Relaxed structures from a DFT study of Ge on Al's site at the Sb core of the 30° Shockley partial in AlSb (F-43m)

They can include metastable forms and reference structures, such as a clean host or a free molecule. Learned potentials proposed many of the starting structures, and made any amorphous part.

The defect in the dipole's cell (Al287GeSb288, charge +1), relaxed in r2SCAN:
576
Lattice="23.3494 -21.4254 1.0394 22.1577 21.4254 -0.9375 0 0 17.4789" pbc="T T T"
Sb 13.613 10.253 -0.397
Al 16.157 11.134 -0.26
Al 31.293 11.132 -0.332
Sb 18.737 6.693 -0.207
Sb 26.312 6.667 -0.177
Al 21.269 7.57 -0.174
Al 28.827 7.55 -0.238
Sb 21.233 10.242 -0.189
Sb 28.79 10.223 -0.242
Al 23.759 11.125 -0.185
Sb 16.184 13.815 -0.233
Al 18.723 14.7 -0.156
Al 26.275 14.688 -0.182
Sb 23.874 3.106 -0.089
Al 18.825 4.025 -0.132
Al 26.39 3.995 -0.117
Sb 23.757 13.801 -0.148
Sb 18.792 17.376 -0.065
Sb 26.3 17.365 -0.101
Al 24.005 0.435 0.043
Al 16.602 0.486 0.031
Al 21.329 18.284 -0.039
Sb 14.136 -0.478 0.157
Al 14.132 -3.195 0.286
Al 29.271 -3.118 0.255
Sb 31.911 -7.56 0.423
Sb 34.465 -3.909 0.417
Al 11.684 -6.888 0.498
Al 34.444 -6.612 0.525
Sb 11.708 -4.252 0.508
Sb 9.133 -7.636 0.64
Al 6.644 -3.151 0.769
Al 37.026 -3.065 0.91
Sb 6.725 -0.454 0.911
Al 4.262 0.487 1.031
Sb 44.902 -0.461 1.163
Al 42.401 0.449 1.231
Sb 4.61 3.144 1.317
Sb 37.194 -0.405 1.366
Al 7.171 4.021 1.398
Sb 7.237 6.697 1.494
Al 37.579 4.077 1.616
Sb 37.619 6.739 1.655
Al 9.788 7.549 1.705
Sb 12.447 3.088 1.844
Sb 35.072 3.256 1.809
Al 32.587 7.614 1.804
Sb 32.567 10.276 1.83
Al 12.344 11.176 1.764
Sb 14.916 6.693 1.875
Sb 30.095 6.675 1.938
Sb 17.433 10.252 1.938
Sb 10.44 -0.674 2
Al 14.977 4.021 1.969
Al 30.161 3.999 2.005
Sb 22.529 6.673 2.02
Al 17.456 7.577 1.965
Al 25.052 7.556 2.008
Sb 25.014 10.229 1.996
Al 19.968 11.134 1.994
Al 27.532 11.111 1.951
Sb 19.98 13.809 2.032
Sb 27.52 13.784 1.985
Al 22.508 14.7 2.048
Sb 32.741 -0.454 2.12
Sb 20.082 3.118 2.076
Sb 27.655 3.105 2.071
Al 22.607 4.001 2.085
Sb 22.561 17.376 2.139
Al 25.084 18.282 2.113
Sb 25.302 -0.459 2.222
Al 27.815 0.433 2.183
Al 20.233 0.45 2.24
Sb 17.713 -0.449 2.291
Al 12.805 0.47 2.273
Sb 20.401 -18.296 2.395
Al 22.919 -17.388 2.357
Sb 22.989 -14.713 2.441
Al 22.99 -6.687 2.45
Sb 22.928 -4.014 2.378
Al 17.878 -3.123 2.402
Al 25.451 -3.129 2.382
Al 17.971 -13.806 2.506
Al 25.515 -13.82 2.452
Sb 17.976 -11.135 2.534
Sb 25.543 -11.144 2.483
Al 28.075 -10.257 2.531
Al 20.491 -10.248 2.484
Sb 20.469 -7.574 2.467
Sb 28.071 -7.58 2.502
Al 15.415 -6.707 2.546
Sb 15.373 -4.022 2.498
Sb 30.564 -4.011 2.481
Al 33.091 -3.077 2.533
Al 30.604 -6.687 2.583
Al 10.396 -3.294 2.62
Al 35.055 0.717 2.619
Sb 33.167 -11.18 2.69
Al 12.935 -10.297 2.674
Sb 12.92 -7.631 2.711
Sb 35.716 -7.554 2.742
Al 7.872 -6.762 2.839
Sb 7.883 -4.094 2.902
Al 38.266 -6.699 2.981
Al 8.162 0.467 3
Sb 38.325 -4.021 3.07
Al 40.888 -3.142 3.168
Sb 3.093 -0.46 3.225
Al 0.595 0.459 3.294
Sb 41.153 -0.473 3.396
Al 38.655 0.399 3.502
Sb 8.502 3.089 3.562
Sb 38.804 3.101 3.75
Sb 11.076 6.623 3.922
Al 36.366 7.606 3.86
Al 11.072 3.923 3.958
Al 33.869 4.175 4.005
Sb 33.828 6.815 3.996
Al 13.611 7.563 4.036
Sb 13.613 10.255 3.975
Al 31.308 11.132 4.035
Al 28.835 7.563 4.128
Sb 28.797 10.236 4.125
Al 16.154 11.142 4.112
Sb 16.175 13.824 4.141
Sb 16.26 3.12 4.188
Sb 31.427 3.104 4.177
Al 18.798 4.009 4.241
Al 26.39 3.996 4.25
Sb 18.728 6.681 4.164
Sb 26.32 6.67 4.19
Al 21.261 7.564 4.198
Sb 21.233 10.239 4.18
Al 23.759 11.126 4.185
Sb 23.766 13.803 4.22
Al 18.715 14.702 4.219
Al 26.287 14.694 4.187
Al 31.521 0.408 4.331
Sb 23.877 3.108 4.278
Sb 18.773 17.378 4.318
Sb 26.34 17.375 4.267
Al 21.308 18.283 4.336
Sb 21.526 -0.452 4.416
Sb 29.019 -0.463 4.413
Al 24.036 0.439 4.395
Sb 24.166 -18.288 4.535
Al 16.407 0.459 4.451
Al 19.145 -17.398 4.596
Al 26.7 -17.382 4.55
Sb 26.779 -14.707 4.639
Al 21.728 -13.821 4.634
Sb 24.256 -7.578 4.644
Sb 19.146 -4.016 4.586
Sb 26.729 -4.022 4.591
Al 21.658 -3.123 4.552
Al 29.256 -3.124 4.632
Sb 13.88 -0.468 4.57
Sb 19.212 -14.718 4.674
Al 29.316 -13.819 4.709
Sb 21.747 -11.143 4.667
Sb 29.357 -11.138 4.729
Al 16.716 -10.254 4.728
Al 24.271 -10.253 4.664
Sb 16.693 -7.58 4.718
Al 19.206 -6.69 4.652
Al 26.786 -6.696 4.672
Al 14.094 -3.141 4.676
Sb 14.213 -11.162 4.826
Al 31.898 -10.251 4.85
Sb 31.917 -7.557 4.791
Sb 34.484 -3.907 4.781
Al 11.622 -6.703 4.876
Al 34.451 -6.611 4.891
Sb 11.589 -4.002 4.891
Sb 9.127 -7.622 5.009
Al 6.705 -3.158 5.134
Sb 6.977 -0.474 5.235
Al 35.117 0.716 5.234
Al 37.067 -3.098 5.259
Al 4.445 0.457 5.37
Sb 44.825 -0.46 5.554
Al 42.325 0.451 5.635
Sb 37.433 -0.473 5.715
Sb 4.637 3.129 5.677
Al 7.189 4.01 5.742
Sb 7.247 6.69 5.852
Al 37.607 4.08 5.955
Sb 37.628 6.741 6.024
Sb 35.117 3.233 6.134
Al 9.791 7.556 6.068
Al 12.343 11.18 6.133
Sb 12.4 3.052 6.224
Sb 14.901 6.671 6.247
Al 32.579 7.624 6.207
Sb 32.564 10.283 6.213
Al 14.946 3.99 6.338
Al 30.15 4.004 6.342
Sb 30.088 6.68 6.308
Al 17.443 7.565 6.333
Sb 17.428 10.242 6.305
Al 27.53 11.105 6.322
Sb 20.085 3.118 6.44
Sb 27.645 3.105 6.441
Sb 22.531 6.673 6.387
Al 25.053 7.554 6.374
Sb 25.012 10.226 6.365
Al 19.964 11.127 6.362
Sb 19.982 13.803 6.397
Sb 27.513 13.776 6.36
Al 22.509 14.697 6.413
Sb 32.962 -0.394 6.473
Al 22.608 4.001 6.453
Sb 22.567 17.374 6.497
Al 25.088 18.286 6.467
Sb 17.756 -0.453 6.598
Sb 25.264 -0.462 6.612
Al 27.768 0.432 6.583
Al 20.259 0.45 6.579
Al 22.907 -17.387 6.729
Sb 20.385 -18.295 6.768
Sb 22.985 -14.711 6.811
Al 25.51 -13.812 6.822
Sb 20.464 -7.571 6.842
Al 22.985 -6.688 6.823
Sb 15.377 -4.036 6.842
Sb 22.92 -4.015 6.752
Sb 30.59 -3.99 6.846
Al 17.877 -3.125 6.76
Al 25.443 -3.131 6.756
Al 12.657 0.435 6.817
Al 17.976 -13.8 6.873
Sb 17.974 -11.128 6.907
Sb 25.545 -11.136 6.851
Al 20.491 -10.246 6.857
Al 28.079 -10.249 6.903
Sb 28.081 -7.57 6.871
Al 15.421 -6.712 6.905
Al 33.123 -3.042 6.89
Al 12.933 -10.298 7.008
Sb 12.922 -7.635 7.002
Al 30.618 -6.673 6.951
Sb 33.167 -11.176 7.06
Sb 35.712 -7.55 7.115
Al 7.864 -6.773 7.217
Al 10.367 -3.282 7.191
Sb 7.86 -4.11 7.308
Al 38.26 -6.693 7.363
Sb 38.307 -4.013 7.468
Sb 3.123 -0.454 7.521
Al 40.867 -3.131 7.552
Al 0.624 0.461 7.611
Al 7.997 0.489 7.551
Sb 10.363 -0.663 7.808
Sb 41.061 -0.455 7.818
Al 38.554 0.474 7.963
Sb 8.458 3.116 7.95
Sb 38.787 3.148 8.135
Al 36.362 7.611 8.226
Al 11.044 3.937 8.32
Al 33.868 4.053 8.348
Sb 11.065 6.632 8.293
Sb 13.612 10.254 8.343
Sb 33.853 6.725 8.353
Al 13.605 7.563 8.402
Al 31.292 11.132 8.408
Sb 16.279 3.119 8.548
Sb 31.392 3.131 8.534
Sb 18.733 6.688 8.531
Al 28.826 7.549 8.502
Sb 28.789 10.222 8.497
Al 16.156 11.136 8.479
Sb 16.184 13.815 8.506
Al 31.607 0.469 8.616
Sb 23.872 3.105 8.65
Al 18.806 4.018 8.604
Al 26.388 3.994 8.623
Sb 26.311 6.666 8.562
Al 21.265 7.566 8.565
Sb 21.231 10.239 8.55
Al 23.756 11.122 8.554
Sb 23.753 13.798 8.592
Al 18.723 14.7 8.583
Al 26.271 14.685 8.557
Sb 26.294 17.361 8.639
Sb 29.097 -0.453 8.745
Sb 18.792 17.376 8.675
Al 21.329 18.284 8.701
Sb 21.482 -0.452 8.802
Al 23.999 0.434 8.782
Al 16.569 0.465 8.791
Sb 24.173 -18.288 8.895
Al 26.707 -17.384 8.905
Al 21.645 -3.122 8.925
Sb 14.116 -0.489 8.892
Al 19.145 -17.393 8.974
Sb 19.211 -14.714 9.045
Sb 26.782 -14.709 8.999
Al 21.728 -13.819 9.005
Sb 21.752 -11.142 9.035
Al 24.275 -10.251 9.034
Sb 24.263 -7.576 9.012
Al 19.193 -6.688 9.026
Al 26.792 -6.689 9.039
Sb 19.129 -4.012 8.958
Sb 26.74 -4.014 8.956
Al 14.134 -3.172 9.039
Al 29.27 -3.119 8.993
Al 29.321 -13.83 9.071
Sb 29.358 -11.147 9.097
Al 16.704 -10.253 9.101
Sb 16.676 -7.576 9.094
Sb 14.19 -11.142 9.194
Al 31.897 -10.256 9.221
Sb 31.912 -7.562 9.164
Al 11.68 -6.877 9.235
Sb 11.708 -4.245 9.24
Sb 34.465 -3.909 9.157
Al 34.444 -6.612 9.265
Sb 9.132 -7.636 9.378
Al 6.636 -3.154 9.505
Al 37.026 -3.065 9.65
Sb 6.687 -0.46 9.659
Al 4.239 0.488 9.777
Sb 44.902 -0.461 9.902
Al 42.401 0.449 9.97
Sb 37.196 -0.405 10.105
Sb 4.603 3.144 10.057
Al 7.165 4.018 10.124
Sb 7.233 6.694 10.235
Al 37.579 4.077 10.355
Sb 37.619 6.739 10.394
Al 9.785 7.544 10.446
Sb 35.073 3.256 10.548
Al 32.587 7.613 10.543
Al 12.343 11.174 10.503
Sb 12.44 3.085 10.561
Sb 14.914 6.689 10.61
Sb 32.567 10.275 10.568
Sb 10.417 -0.676 10.732
Al 14.971 4.016 10.691
Al 30.161 3.998 10.744
Sb 30.095 6.675 10.678
Al 17.453 7.575 10.701
Al 25.051 7.555 10.747
Sb 17.431 10.25 10.677
Sb 25.013 10.228 10.735
Al 19.966 11.132 10.733
Al 27.531 11.109 10.69
Sb 27.518 13.781 10.724
Sb 20.08 3.116 10.809
Sb 27.655 3.105 10.81
Al 22.605 4 10.823
Sb 22.528 6.672 10.758
Sb 19.978 13.808 10.771
Al 22.506 14.698 10.788
Sb 32.741 -0.454 10.859
Al 27.815 0.433 10.921
Sb 22.559 17.375 10.88
Al 25.081 18.281 10.852
Sb 17.721 -0.45 11.037
Sb 25.302 -0.46 10.959
Al 12.782 0.465 10.987
Al 20.237 0.45 10.989
Sb 20.401 -18.296 11.134
Al 22.918 -17.388 11.096
Sb 22.928 -4.014 11.115
Al 17.88 -3.123 11.147
Al 25.452 -3.129 11.121
Sb 22.989 -14.713 11.179
Al 17.971 -13.806 11.244
Al 25.515 -13.82 11.19
Sb 25.543 -11.144 11.221
Al 20.491 -10.249 11.222
Sb 20.469 -7.575 11.204
Sb 28.07 -7.58 11.24
Al 22.99 -6.688 11.188
Sb 15.374 -4.022 11.24
Sb 30.564 -4.011 11.22
Sb 17.975 -11.135 11.271
Al 28.075 -10.257 11.269
Al 15.416 -6.707 11.293
Al 30.604 -6.687 11.322
Al 10.388 -3.292 11.343
Al 33.091 -3.077 11.272
Sb 33.166 -11.184 11.436
Al 12.935 -10.299 11.411
Sb 12.921 -7.634 11.443
Al 35.056 0.717 11.357
Sb 35.716 -7.555 11.482
Al 7.869 -6.764 11.576
Sb 7.878 -4.097 11.639
Al 38.266 -6.699 11.721
Al 8.145 0.457 11.726
Sb 38.325 -4.021 11.81
Al 40.887 -3.142 11.908
Sb 3.08 -0.461 11.972
Al 0.585 0.459 12.038
Sb 41.154 -0.473 12.136
Al 38.655 0.399 12.241
Sb 8.485 3.079 12.296
Sb 38.803 3.1 12.489
Al 36.366 7.604 12.599
Al 11.054 3.897 12.665
Al 33.87 4.175 12.745
Sb 11.078 6.605 12.671
Sb 33.828 6.814 12.735
Sb 13.611 10.248 12.715
Al 13.611 7.555 12.77
Al 31.308 11.13 12.774
Sb 16.266 3.123 12.916
Sb 31.427 3.104 12.916
Sb 18.728 6.68 12.901
Sb 26.321 6.67 12.929
Al 21.262 7.564 12.937
Al 28.835 7.562 12.867
Sb 21.232 10.238 12.919
Sb 28.796 10.235 12.864
Al 16.152 11.138 12.851
Al 23.759 11.126 12.924
Sb 16.173 13.821 12.881
Al 26.287 14.694 12.925
Sb 23.878 3.108 13.016
Al 18.808 4.009 12.977
Al 26.391 3.996 12.989
Sb 23.766 13.803 12.96
Al 18.714 14.7 12.959
Sb 26.34 17.375 13.007
Al 24.045 0.439 13.136
Al 31.521 0.408 13.07
Sb 18.771 17.376 13.058
Al 21.307 18.282 13.077
Sb 21.539 -0.454 13.156
Sb 29.02 -0.462 13.152
Al 16.432 0.471 13.203
Sb 24.163 -18.288 13.276
Al 19.145 -17.399 13.336
Al 26.696 -17.381 13.289
Sb 19.153 -4.021 13.324
Sb 26.73 -4.022 13.329
Al 21.665 -3.125 13.292
Sb 13.883 -0.483 13.299
Sb 19.212 -14.719 13.412
Sb 26.776 -14.706 13.379
Al 21.728 -13.822 13.373
Al 29.312 -13.817 13.446
Sb 21.747 -11.144 13.405
Al 24.271 -10.254 13.403
Sb 24.257 -7.579 13.382
Al 19.21 -6.695 13.392
Al 26.786 -6.696 13.411
Al 14.091 -3.174 13.43
Al 29.256 -3.124 13.371
Sb 29.356 -11.137 13.468
Al 16.718 -10.26 13.468
Sb 16.698 -7.587 13.457
Sb 31.916 -7.556 13.532
Sb 34.484 -3.907 13.521
Sb 14.214 -11.164 13.564
Al 31.897 -10.25 13.591
Al 11.624 -6.722 13.61
Al 34.451 -6.611 13.631
Sb 11.586 -4.02 13.608
Sb 9.125 -7.625 13.746
Al 6.705 -3.158 13.869
Al 37.067 -3.098 13.999
Sb 6.974 -0.474 13.969
Al 35.117 0.716 13.973
Al 4.44 0.458 14.11
Sb 44.821 -0.461 14.299
Al 42.322 0.451 14.377
Sb 4.636 3.13 14.417
Sb 37.432 -0.473 14.454
Al 7.185 4.017 14.473
Sb 7.243 6.694 14.59
Al 37.606 4.079 14.694
Sb 37.628 6.741 14.764
Al 9.789 7.552 14.807
Sb 35.117 3.232 14.873
Al 32.58 7.622 14.946
Al 12.343 11.178 14.872
Sb 12.422 3.059 14.991
Sb 14.895 6.664 14.987
Sb 30.088 6.68 15.047
Sb 17.426 10.237 15.044
Sb 32.564 10.282 14.952
Al 14.995 3.983 15.085
Al 30.15 4.004 15.081
Sb 22.534 6.675 15.126
Al 17.445 7.558 15.072
Al 25.056 7.556 15.113
Sb 25.015 10.229 15.104
Al 19.964 11.124 15.101
Al 27.534 11.108 15.061
Sb 19.981 13.801 15.136
Sb 27.518 13.782 15.099
Sb 32.962 -0.393 15.213
Sb 20.091 3.119 15.178
Sb 27.646 3.106 15.18
Al 22.614 4.003 15.191
Al 22.509 14.696 15.152
Sb 22.567 17.373 15.237
Al 25.089 18.286 15.207
Sb 17.777 -0.459 15.334
Al 27.772 0.433 15.323
Al 20.278 0.452 15.317
Sb 25.27 -0.462 15.352
Sb 20.384 -18.295 15.509
Al 22.905 -17.387 15.471
Sb 22.926 -4.017 15.492
Al 17.891 -3.133 15.499
Al 25.447 -3.131 15.495
Sb 22.983 -14.711 15.552
Al 17.977 -13.804 15.612
Al 25.508 -13.812 15.562
Sb 17.977 -11.132 15.647
Sb 25.544 -11.136 15.591
Al 20.493 -10.249 15.596
Al 28.077 -10.248 15.642
Sb 20.468 -7.575 15.582
Sb 28.08 -7.57 15.61
Al 15.427 -6.728 15.645
Al 22.988 -6.69 15.563
Sb 15.391 -4.049 15.582
Sb 30.59 -3.989 15.585
Al 33.123 -3.042 15.63
Ge 12.663 0.416 15.557
Al 12.935 -10.304 15.748
Sb 12.924 -7.64 15.742
Al 30.617 -6.671 15.69
Sb 33.167 -11.179 15.799
Sb 35.711 -7.552 15.854
Al 10.392 -3.326 15.91
Al 7.871 -6.77 15.957
Sb 7.865 -4.1 16.047
Al 38.259 -6.694 16.102
Sb 38.306 -4.014 16.208
Al 40.866 -3.132 16.292
Sb 3.127 -0.454 16.264
Al 7.997 0.524 16.265
Al 0.626 0.461 16.354
Sb 10.359 -0.692 16.536
Sb 41.059 -0.456 16.56
Al 38.552 0.474 16.703
Sb 8.463 3.135 16.687
Sb 38.786 3.148 16.875
Sb 11.071 6.626 17.028
Al 36.362 7.611 16.966
Al 11.046 3.928 17.101
Al 33.869 4.053 17.087
Sb 33.853 6.725 17.093
Al 13.609 7.562 17.147
Sb 16.295 3.132 17.304
Sb 31.392 3.132 17.274
Al 31.608 0.469 17.356
Sb 21.491 -0.452 17.541
Sb 29.098 -0.452 17.486
Sb 24.174 -18.288 17.635
Al 26.708 -17.384 17.646
Al 19.145 -17.393 17.715
Sb 26.781 -14.708 17.74
Al 21.728 -13.819 17.746
Sb 19.136 -4.015 17.699
Sb 26.741 -4.014 17.697
Al 21.651 -3.124 17.663
Sb 19.211 -14.714 17.786
Al 29.32 -13.829 17.812
Sb 21.752 -11.142 17.776
Sb 29.357 -11.146 17.836
Al 16.706 -10.26 17.841
Al 24.275 -10.251 17.775
Sb 16.681 -7.584 17.835
Sb 24.264 -7.576 17.753
Al 19.196 -6.692 17.764
Al 26.793 -6.689 17.78
Sb 14.191 -11.143 17.936
Al 31.896 -10.254 17.959
